Calculated properties

AlMe3 adsorbed on α-cristobalite SiO2(101) with 4.9 Cl per nm² (molecular adsorbate, areal density 0.61 nm⁻²) was studied in r2SCAN+rVV10 (remark: not checked against measurements; counts from the monomer, though the vapour can be largely dimers; at best metastable, as a reacted form is lower in r2SCAN+rVV10), where its electronic adsorption energy ΔE_ads, exothermic negative equals -0.41 eV.
Within LAK on r2SCAN geometries, an In atom (bonded to 5 O; 3.97 Å from the defect) at interstitial H (charge -1; as a hydroxyl; nearest metals Ga at 2.4 Å, Ga at 2.4 Å, Zn at 2.6 Å, Zn at 3.1 Å and Zn at 3.1 Å) in amorphous InGaZnO4 (remark: such values missed their lab check, which had only other elements; a learned potential made the glass; metals trap two of the electrons, and in HSE06 such forms are almost never as stable as charge +1; includes a lasting rearrangement of the glass) is found to have a quadrupole coupling constant C_Q of ¹¹⁵In of 159 MHz.